DFT results

| Crystal | Symmetry | Case | Method | Remark | Substitution energy [eV] |
|---|---|---|---|---|---|
| alpha-diarsenic tritelluride | C2/m | Lu_Te (site 3 of 3), 1-in-18 replacement | r2SCAN+D3(BJ) | doubtful | -1.79 |
| SrY2F8 | P4/mmm | Cl_F, 1-in-24 replacement | r2SCAN+rVV10 | - | 2.45 |